## gas-phase reaction Cu(nacnac)(PH3) → Cu(nacnac) + PH3, nacnac: N,N'-dimethyl-2,4-pentanediiminato
PBE0-D3(BJ) results
reactant Cu-P distance to the leaving group: 2.121 Å
total WMBO to the leaving ligand: 0.48
relaxed force constant of the breaking bond: 157 N/m
net charge on the dissociating ligand in the undissociated reactant from Bader analysis: 0.09 e
electronic bond dissociation energy without fragment relaxation: 146 kJ/mol